DFT results

BiCuSeO (P4/nmm) was studied in DFT (LDA) (remark: without LO-TO splitting), where its highest Γ-point phonon frequency equals 431 1/cm.
Pb₃Zr₂Te₇ (I4/mmm) was studied in PET-OMat-S (machine-learned potential) (remark: without LO-TO splitting), where its highest Γ-point phonon frequency equals 223 1/cm.
Within DFT (PBE), TiAl₂ (Cmmm) (+1% uniaxial deformation along [010]) (remark: without LO-TO splitting) is found to have a highest Γ-point phonon frequency of 347 1/cm.
AuAg₂Cd (P3m1) was studied in DFT (PBE) (remark: without LO-TO splitting), where its highest Γ-point phonon frequency equals 153 1/cm.
Within DFT (PBE), KCl (Fm-3m) (on the lattice of RbCl) (remark: without LO-TO splitting) is found to have a highest Γ-point phonon frequency of 80 1/cm. When unstrained KCl (NaCl structure, Fm-3m) is measured, the zone-centre TO phonon is 143 cm⁻¹ (298 K, IR reflectivity analysis).
Within DFT (LDA), rock-salt TaC (Fm-3m) (remark: without LO-TO splitting) is found to have a highest Γ-point phonon frequency of 569 1/cm.
ScTaO4 (P21/c) was studied in DFT (PBEsol) (remark: without LO-TO splitting), where its highest Γ-point phonon frequency equals 851 1/cm.
BaBiS₂F (P4/nmm) was studied in rev-vdW-DF2 (remark: doubtful; without LO-TO splitting), where its highest Γ-point phonon frequency equals 351 1/cm.
Within MACE-MPA-0 (machine-learned potential), SnSi5C6 (P3m1) (remark: without LO-TO splitting) is found to have a highest Γ-point phonon frequency of 842 1/cm.
skutterudite NaCo₄Sb₁₂ was studied in PET-OMat-S (machine-learned potential) (remark: without LO-TO splitting), where its highest Γ-point phonon frequency equals 240 1/cm.
Sc₃LaN (Pm3̄m) was studied in DFT (LDA) (remark: without LO-TO splitting), where its highest Γ-point phonon frequency equals 336 1/cm.
A two-dimensional crystal of platinum diselenide (+1.5% in-plane biaxial strain) was studied in PET-MAD-S 1.6 (machine-learned potential) (remark: without LO-TO splitting), where its highest Γ-point phonon frequency equals 223 1/cm.